{"formula": "TiSnPtS6", "sg": "P3m1", "xc": "rVV10", "bulk modulus B [GPa]": 44}